Compound; Space group; Theory; Result
CaY2O3Te; P4_2/mnm, #136; r2SCAN, averaged at 300 K; mean hole effective mass mh* 0.47 m0
ScTiC2; R-3m, #166; r2SCAN; calculated energy gap 0.00 eV
Li14Cd4O9; C2/m; HSE06; net magnetization 0.00 μB per atom
Sr2BiAlO6; Fm-3m, #225; r2SCAN; enthalpy of formation -2.47 eV/atom
BaNi2P2; I4/mmm, #139; PBEsol; intrinsic resistivity at 300 K 29.1 micro-ohm cm
hexagonal magnesium boron nitride; -; r2SCAN; static εr 8.7
nickel germanide; P4/nmm, #129; r2SCAN; "ρ 8.41 g/cm³; ΔE vs. competing phases 122 meV atom⁻¹; atomization energy per atom 4.41 eV/atom; DOS at the Fermi level 0.29 per eV per atom"
NaSrAu2P2; P-3m1; PBEsol; intrinsic resistivity at 300 K 17.7 micro-ohm cm